Within transition-state theory on r2SCAN+rVV10, the reaction Ru(tmm)(CO)3 → Ru(tmm)(CO)2* + CO (Ru(tmm)(CO)3 = tricarbonyl(trimethylenemethane)ruthenium) at a full inhibitor layer of tris(dimethylamino)(methyl)silane (bound by SiMe(NMe2)3 + H* → SiC5H15N2* + C2H7N; 1.4 per nm²), less one molecule per cell, on amorphous SiO2 with 4.1 OH per nm² (1.45 nm² cell, gas at 10 Pa) (remark: not checked against measurements; an unconfirmed saddle; one patch of a glass that a learned potential made; the slab has a lower form; with estimated vibrations) is found to have a log10 of the prefactor of the reaction from the adsorbed state in s⁻¹ (250 °C) of 11.9 and a log10 of the rate constant of the reaction from the adsorbed state in s⁻¹ (250 °C) of -5.8.

Within optB88-vdW//rev-vdW-DF2, the reaction cyclo[C(CH2CH3)CH2CH2CHCH]* → EtCpH* + H* on Co/Si-terminated CoSi2(110) (EtCpH: 1-ethylcyclopentadiene) (remark: the same calculation in rev-vdW-DF2 missed its lab check) is found to have an activation barrier from the adsorbed reactant of 0.83 eV.

Within PBEsol in Quantum ESPRESSO on r2SCAN+rVV10 geometries, a polar orthorhombic HfO2(001) thin film (space group Pca2_1) with nickel-terminated NiSi2(001) top and bottom electrodes shorted together (idealized single-domain stack with sharp interfaces, film of 8 cation planes, its in-plane lattice imposed on NiSi2 (CaF2 prototype), polarization taken as the change from cubic fluorite) (remark: the same calculation in HSE06 missed its lab check; the electrode is strained by up to 6.7%) is found to have an electron barrier (interface that the polarization points away from) of 2.53 eV, an electron barrier (interface that the polarization points toward) of 2.68 eV, a hole barrier (interface that the polarization points away from) of 1.90 eV and a hole barrier (interface that the polarization points toward) of 1.74 eV.

Within rev-vdW-DF2, the reaction MoCp2(NH)* → MoCp(NH)* + (Cp)* on Mo/N-terminated β-Mo2N(001) (remark: the barrier may be far too high, as the path may not begin at the reactant's lowest pose) is found to have a Mo-C distance in the transition state (breaking bond) of 2.53 Å, a magnitude of the transition state's imaginary frequency (rigid slab) of 73 cm-1, a net Bader charge on the adsorbate in the transition state of -1.15 e and a zero-point correction to the forward barrier of -0.08 eV.

A vacancy of Ga next to a vacancy of N in wurtzite GaN (space group P63mc) (net spin 2 μB at charge +2 and 1 μB at charge +1) was studied in DD-r2SCAN (remark: such values missed their lab check), where its relaxation energy (charge +2, from the geometry of charge +1) equals 0.57 eV, its Huang Rhys factor (charge +2, from the geometry of charge +1) equals 14, its effective phonon energy (charge +2, along the +2/+1 configuration coordinate) equals 35 meV, its relaxation energy (charge +1, from the geometry of charge +2) equals 0.64 eV, its Huang Rhys factor (charge +1, from the geometry of charge +2) equals 15 and its effective phonon energy (charge +1, along the +2/+1 configuration coordinate) equals 37 meV.

a substrate-free Hf0.5Zr0.5O2 film with a thickness of 2 cation layers, cut parallel to the (111) plane of the polar Pca21 crystal (c-axis polarization, alternating hafnium and zirconium planes, H2O uptake of 4 per 45 Å² per side) was studied in one-shot HSE06 on r2SCAN+rVV10 orbitals and geometries (remark: not checked against measurements; some molecules are loosely bound and turn easily; sensitive to the arrangement of H), where its change in ionisation energy from the bare film (from the bulk band edge, mean of both faces) equals -1.37 eV.

Within LAK on r2SCAN geometries, a Zn atom (neighbours O at 1.92, 1.96, 1.97 and 1.99 Å; H at 1.77 Å; nearest metal Ga at 2.91 Å; 1.77 Å from the defect) at an O vacancy holding two H (charge +1; as two H on metals; the missing O was bonded to 2 Ga and 2 Zn; nearest metals Ga at 2.2 Å, Zn at 2.4 Å, Ga at 2.4 Å, Zn at 2.6 Å and Ga at 3.6 Å) in amorphous Ga-Zn-O with Ga:Zn = 2:1 (remark: a learned potential made the glass; this form is never the stable one in HSE06) is found to have a net s spin on the atom (in its PAW sphere) of -0.009 electrons, a net p spin on the atom (in its PAW sphere) of -0.001 electrons and a net d spin on the atom (in its PAW sphere) of 0.077 electrons.

Tetrakis(dimethylamido)hafnium adsorbed on a full inhibitor layer of p-toluidine (bound by toluidine → C7H8N* + ½ H2; 2.0 per nm²) on bare W(110) (1.48 nm² cell) was studied in r2SCAN+rVV10 (remark: not checked against measurements), where its molecular adsorption energy (negative if bound) equals -0.98 eV.